With LAK + Landauer transport, we obtain for O at the Σ9 (114)[1-10] symmetric tilt grain boundary in fcc Ir (substituting for Ir, 3.19 solute atoms per nm²) (remark: the same calculation in r2SCAN missed its lab check on pure metals' clean boundaries; a lower structure may exist; may not be converged) a segregation-induced change in GB specific resistance of 0.196 fΩ m², an AR of 0.766 fΩ m², a mean electron reflectivity of 60.7 % and a Landauer–Büttiker conductance per unit area of 0.7930 ×10¹⁵ S/m².